optB86b-vdW on r2SCAN geometries run on MoN (Pnma), vacancy-mediated migration of calcium, on the Mo site, paired with a V_Mo, axes b < c < a (remark: the same calculation in r2SCAN missed its lab check; the perfect host can distort, which makes this less sure; a structure wasn't relaxed in its final electronic state) finished: activation energy of diffusion at a fixed vacancy concentration = 2.67 eV
r2SCAN run on Si-I, (Te_{Si} + O_{i}) complex, overall spin moment 0 μB when the defect charge is +2, 1 μB when it is +1 finished: mass-weighted displacement ΔQ between the charge states (+2/+1) = 0.73 amu^½ Å, largest displacement of an atom between the charge states (+2/+1) = 0.09 Å
DD-PBE0 on HSE06 geometries run on polar orthorhombic HfO2 (Pca21), Mg_{Hf}, charge -1, spin 1/2, about C1 symmetry, nucleus: O with 3 Hf at 2.02 to 2.21 Å, 2.6 Å from the atom with the most spin (remark: this charge is never the stable one; the electron may be partly the host's own) finished: isotropic ¹⁷O hyperfine coupling a = -11.9 MHz, axial ¹⁷O hyperfine coupling b (A∥ = a + 2b) = -12.4 MHz, quadrupole coupling eQVzz/h of ¹⁷O = 1.95 MHz, net spin on the atom (in its Voronoi cell) = 0.070 electrons
r2SCAN run on O vacancy near the interface of monoclinic ZrO2(001) on amorphous SiO2, 2-coordinated site (all Si) in amorphous SiO2, 4.6 Å away from interface 2 (remark: one site in one model; a metastable level in HSE06; not converged with the cell's size; the same calculation in HSE06 missed its lab check) finished: transition level above valence band of monoclinic ZrO2 (+2/+1) = 2.35 eV
PBE0-D3(BJ) on r2SCAN+rVV10 geometries run on glassy LaAlO3, reaction La-O + HCl → La-Cl + H-O of one molecule with one La-O bond, one representative bond of length 2.43 Å between the attacked La (bound to 8 O) and the departing O (bound to 4 La, at 103°, 105° and 110° to the bond) (remark: the same calculation in r2SCAN+rVV10 missed its lab check on reaction energies; a learned potential made the glass; other bonds change too; the search is unsure in glasses with a metal; the molecule falls apart with no barrier; the attacked bond doesn't fully break; includes a lasting rearrangement of the glass) finished: reaction energy (from the free gas and the empty glass, negative if favourable) = -0.53 eV
HSE06 run on m-ZrO2, Tc_{Zr}, charge 0, spin 3/2, about C1 symmetry, nucleus: Zr with 7 O at 2.06 to 2.29 Å, 3.36 Å from the atom with the most spin (remark: hardly checked against measurements for such a metal; the isotropic part is numerically unsure by about 3 MHz; the isotropic part lacks core polarization) finished: principal ⁹¹Zr hyperfine value (smallest in size) = -3.75 MHz, principal ⁹¹Zr hyperfine value (middle in size) = -4.26 MHz, principal ⁹¹Zr hyperfine value (largest in size) = -5.44 MHz
HSE06 run on •Ga≡As3 defect near the HfO2/GaAs(110) interface, 1.0 Å into the GaAs from interface 2, the lower (110) face of GaAs against HfO2, total charge 0, reaction: Ga• + HCl → Ga-Cl + H (remark: one path at one site in one model; an end point may not be fully relaxed; not checked against measurements) finished: reaction energy from separated reactants to separated products = 0.95 eV
r2SCAN on HSE06 geometries run on 4H-SiC (P63mc), Hg_{Si}, 4H polytype, charge 0, spin 1, on the hexagonal site of Si, about Cs symmetry, nucleus: C with 4 Si at 1.88 to 1.90 Å, 5.49 Å from the atom with the most spin, mean of 2 alike (remark: in a test radical the isotropic part was over 25% off the all-electron value) finished: isotropic ¹³C hyperfine coupling a = 8.43 MHz, axial ¹³C hyperfine coupling b (A∥ = a + 2b) = 4.16 MHz
r2SCAN run on Σ17 (530)[001] symmetric tilt boundary in bcc tungsten containing oxygen impurities, with 1.14 solute atoms per square nanometre (remark: this method missed its lab check) finished: segregation energy from its most stable site in bulk W (negative if bound) (most stable site) = -2.97 eV
harmonic transition-state theory on r2SCAN+rVV10//rev-vdW-DF2 run on the reaction MoOCl4* → MoCl4* + O* on Si-terminated Mo3Si(110) precovered with 17.7 Mo per nm², 1.35 nm² cell (remark: the same calculation in rev-vdW-DF2 missed its lab check on clean surfaces' barriers; the saddle has no imaginary mode on a rigid slab; may be too fast, as any rise to the separated fragments isn't counted; a reactant or product has no intact minimum) finished: log10 of the reaction probability per collision from the gas (300 °C) = 0.0
r2SCAN on HSE06 geometries run on wurtzite AlN, (Hf_{Al} + Mg_{Al}) complex, charge +1, spin 1/2, about Cs symmetry, nucleus: Hf with 5 N at 2.01 to 2.92 Å, part of the defect, 5.03 Å from the atom with the most spin finished: net spin on the atom (in its Voronoi cell) = 0.002 electrons
HSE06 ΔSCF on r2SCAN+rVV10 geometries run on clean (111)-oriented Cu2O surface, C atom (in CH3Al; bonded to 3 H and Al) of reacted AlMe3 (split into CH3Al (on O), CH3 (on O) and CH3CuO (with CuO from the slab, with no bond to the surface)), at a coverage of 0.81/nm² (remark: not checked against measurements; another termination may be more stable; the surface is metastable, as it has a lower form; includes a rearrangement of the slab; other products may be lower) finished: core-level C 1s binding-energy shift (relative to C bonded to 3 H and Al in gaseous AlMe3) = -0.61 eV
HSE06 on r2SCAN geometries run on a-InGaO (In:Ga = 1:5), O atom (bonded to 1 In and 2 Ga; 3.18 Å from the defect) at interstitial H (charge +1; as a hydroxyl; nearest metals Ga at 2.5 Å, Ga at 2.6 Å, In at 2.8 Å, Ga at 2.8 Å and Ga at 2.8 Å) (remark: such values missed their lab check; a learned potential made the glass; includes a lasting rearrangement of the glass) finished: quadrupole coupling C_Q of ¹⁷O = 5.60 MHz
HISS run on beta-Ga2O3, (Mg_{Ga} + Vac_{Ga}) complex, 4-fold O-coordinated Ga site (mean distance 1.84 Å) and 4-fold O-coordinated Ga site (mean distance 1.84 Å), total magnetic moment 2 μB for q = +2 and 1 μB for q = +1 (remark: the same atoms are lower as another defect; such values missed their lab check) finished: relaxation energy (charge +2, from the geometry of charge +1) = 1.47 eV, Huang Rhys factor (charge +2, from the geometry of charge +1) = 36, effective phonon energy (charge +2, along the +2/+1 configuration coordinate) = 36 meV, relaxation energy (charge +1, from the geometry of charge +2) = 1.57 eV, Huang Rhys factor (charge +1, from the geometry of charge +2) = 36, effective phonon energy (charge +1, along the +2/+1 configuration coordinate) = 40 meV
r2SCAN run on amorphous In-Zn oxide (In:Zn = 1:5), O atom (bonded to 1 In and 3 Zn at 1.88 to 2.15 Å), defect-free, quenched sample 4 (remark: such values missed their lab check; a learned potential made the glass; the sign means little, as η is near 1) finished: quadrupole coupling C_Q of ¹⁷O = -1.96 MHz, field-gradient asymmetry η = 0.99
r2SCAN+rVV10//rev-vdW-DF2 run on SiH2Cl2 adsorbed on Ru/Si-terminated CsCl-type RuSi(110) precovered with 14.4 Si per nm², 0.97 nm² cell (remark: the same calculation in rev-vdW-DF2 missed its lab check on clean surfaces; an adsorbed state may be short-lived; it may split as it lands; it binds differently on the clean surface) finished: change in adsorption energy from the clean surface (positive if weaker) = 1.51 eV